Computed values

Calculations on HfS2 (P63/mmc) (scheme: MBD-FI, parts: layers) with HSE06+TS (on r2SCAN+rVV10's structures, with its gain from restacking) yield an E_exf (HSE06+TS) of 27.7 meV Å⁻².